{"compound": "O at the Rh(111)/TiN(001) coincidence interface", "system": "substituting for Rh 0.8 Å from the interface plane, one solute atom per 1.00 nm², matched at 16:11 surface cells, rotated by 4.3°, TiN strained by 2.4% and -0.8%", "method": "r²SCAN", "remark": "not checked against measurements; an idealized interface, with no sites tried inside the TiN", "segregation energy relative to an interstitial site in bulk Rh (negative = favorable segregation) [eV]": -1.79}
{"compound": "Mo(111) with adsorbed MoF2", "method": "RPBE//rev-vdW-DF2", "remark": "the same calculation in rev-vdW-DF2 missed its lab check", "formation energy relative to Mo(s), HF(g) and H2(g) [eV]": -2.73}
{"compound": "Si-Si bond cleavage in SiH2(OH)-SiH2OH (a cluster model of silicon) by F⁻ in aqueous solution", "system": "explicit solvation by 3 further H2O, 1 mol dm⁻³ etchant, by an associative mechanism", "method": "LC-ωPBE-D3(BJ)/SMD//B3LYP-D4", "remark": "this method missed its lab check; the change with temperature is unreliable", "log₁₀(k_TST/s⁻¹) per bond (80 °C, [etchant] = 1 M)": -1.5}
{"compound": "amorphous Ga-Zn-O with Ga:Zn = 1:5", "system": "Zn atom (bonded to 4 O; 3.97 Å from the defect) at an O vacancy (charge 0; the missing O was bonded to 4 Zn; nearest metals Zn at 1.5 Å, Zn at 1.6 Å, Zn at 2.3 Å, Zn at 2.4 Å and Zn at 3.6 Å)", "method": "r²SCAN", "remark": "not checked against measurements; a learned potential made the glass; with the core hole its sign may differ", "initial-state ΔBE(Zn 1s) vs. the Zn mean in the defect-free film [eV]": -0.73, "Zn 1s binding energy shift in the initial-state approximation, relative to the same atom without the defect [eV]": -0.06}
{"compound": "the gas-phase dissociative electron attachment e⁻ + nBu → nPr⁻ + CH2", "system": "parent molecule: butyl radical", "method": "ωB97M-V//ωB97X-D3(BJ)", "remark": "not checked against measurements", "reaction threshold energy from thermochemistry at 0 K [eV]": 4.27}
{"compound": "interstitial C at the coincidence interface of Al-terminated θ-CuAl2(001) with Ti(0001)", "system": "one solute atom per 1.08 nm², matched at 3:15 surface cells, rotated by 15°, Ti strained by 0.1% and -3.6%", "method": "r²SCAN", "remark": "this method missed its lab check; an idealized interface, with no sites tried inside the Ti; the partner has distorted; the host has moments that may be an artifact; the interface was relaxed in a higher electronic state; the conductor would break within itself first", "change in ideal work of separation per segregant atom, Rice-Wang thermodynamic model, segregant on the Ti fracture surface (negative if embrittling) [eV]": -0.02, "ΔW_sep (solute on the Ti fracture surface) [J m-2]": 0.00}
{"compound": "gas-phase dissociative ionization e⁻ + AlMe(tBu) → Al(tBu) + CH3⁺ + 2 e⁻", "method": "B2GP-PLYP-D3(BJ)//ωB97X-D3(BJ)", "remark": "not checked against measurements", "reaction threshold energy from thermochemistry at 0 K [eV]": 11.64}
{"compound": "the reaction Ir(CH2CHCHCH2)* → Ir* + CH2CHCHCH2* on Ir(111)", "method": "harmonic transition-state theory on optB88-vdW//rev-vdW-DF2", "remark": "the same calculation in rev-vdW-DF2 missed its lab check on barriers", "base-10 logarithm of the forward reaction rate constant in s⁻¹ at 200 °C": 0.0, "base-10 logarithm of the forward reaction rate constant in s⁻¹ at 300 °C": 2.0, "base-10 logarithm of the forward reaction rate constant in s⁻¹ at 400 °C": 3.3, "common logarithm of the rate constant of the back reaction in s⁻¹ per site, at 300 °C and unit coverages": 7.2}
{"compound": "dissociative electron capture by gaseous InH2 to give InH⁻ and atomic hydrogen", "method": "r2SCAN-D4//ωB97X-D3(BJ)", "remark": "not checked against measurements", "reaction threshold energy from thermochemistry at 0 K [eV]": 1.10}
{"compound": "non-crystalline Al2O3 with 7.2 surface OH groups per square nanometer", "system": "reaction O-H* + MoOCl4 → O-MoOCl3* + HCl at a full inhibitor layer of ethanol (bound by EtOH + OH* → C2H5O* + H2O; 5.4 per nm²), A = 1.11 nm², P = 10 Pa", "method": "transition-state theory on r2SCAN+rVV10", "remark": "not checked against measurements; an unconfirmed saddle; one patch of a glass that a learned potential made; the slab has a lower form; with estimated vibrations", "log10 A (s⁻¹), reaction from the adsorbed state, 400 °C": 12.8, "log k (base 10, k in s⁻¹) for the surface reaction from the adsorbed state at 400 °C": 10.3}
{"compound": "Cl substituting for Cu at the (101)[010] symmetric tilt grain boundary in θ-CuAl2", "system": "4.34 solute atoms per nm²", "method": "r2SCAN + Landauer transport", "remark": "this method missed its lab check on pure metals' clean boundaries; a lower structure of the clean boundary exists; the solute changed the boundary's structure", "RA_doped − RA_clean [fΩ m²]": 0.289, "specific resistance (resistance × area) [fΩ m²]": 0.959, "average electron reflection coefficient [%]": 48.4, "Landauer conductance divided by cross-sectional area [×10¹⁵ S/m²]": 0.5047}
{"compound": "amorphous InGaZnO_x (In/Ga/Zn molar ratio 1/3/2)", "system": "O atom (bonded to 2 Ga and 1 Zn; 3.16 Å from the defect) at an O vacancy (charge 0; the missing O was bonded to 2 In and 1 Ga; nearest metals In at 1.6 Å, Ga at 1.9 Å, In at 2.0 Å, Ga at 3.2 Å and Ga at 3.2 Å)", "method": "r²SCAN", "remark": "not checked against measurements; a learned potential made the glass; with the core hole its sign may differ", "initial-state ΔBE(O 1s) vs. the O mean in the defect-free film [eV]": 0.45, "O 1s binding energy shift in the initial-state approximation, relative to the same atom without the defect [eV]": 0.10}